Computed values

| Crystal | Space group | System | Functional | Result |
|---|---|---|---|---|
| KHf4Nb2N9 | Cmcm | interstitial He | DFT-r2SCAN | interstitial helium binding energy -0.04 eV; relaxation volume of one He interstitial 1.8 Å3; change in total magnetic moment of the cell on adding one He atom 0.00 μ_B |
| RbHf2TaN4 | P-6m2 | - | DFT-r2SCAN | enthalpy of formation -1.46 eV atom⁻¹ |